First-principles data

* gaseous GaH3(NCMe)⁺, doublet, cation of: (acetonitrile)trihydridogallium: ωB97X-D3(BJ) largest H-Ga-N angle 111 degrees